crystal, symmetry, functional, spin splitting of the valence band [meV], coefficient α of the SOC-induced valence-band spin splitting [eV Å], spin-orbit-induced spin splitting in the conduction band [meV], coefficient α of the linear-in-k spin splitting in the conduction band [eV Å]
BaSbSe2F, P4/nmm, r2SCAN + SOC, 0.00, 0.00, 0.00, 0.00